{"formula": "hexagonal Ag2Ra", "sg": "P6/mmm", "xc": "r2SCAN", "atomic volume [A^3/atom]": 31.7}
{"formula": "hexagonal Br6HfRb2", "sg": "P63mc", "xc": "r2SCAN+rVV10", "atomic volume [A^3/atom]": 32.6}
{"formula": "monoclinic CuP3Si2", "sg": "Cc", "xc": "HSE06+D3", "atomic volume [A^3/atom]": 17.3}
{"formula": "trigonal Cl6LaSnTl", "sg": "P3", "xc": "r2SCAN+rVV10", "atomic volume [A^3/atom]": 26.0}
{"formula": "cubic GaSr", "sg": "Pm-3m", "xc": "LDA", "atomic volume [A^3/atom]": 26.8}
{"formula": "orthorhombic AuNa2O2Tl", "sg": "Pnnm", "xc": "r2SCAN", "atomic volume [A^3/atom]": 17.3}
{"formula": "orthorhombic BBeLiN2", "sg": "Pmm2", "xc": "r2SCAN", "atomic volume [A^3/atom]": 9.8}
{"formula": "BaLa2O4", "sg": "Pnma", "xc": "HSE06", "atomic volume [A^3/atom]": 17.9}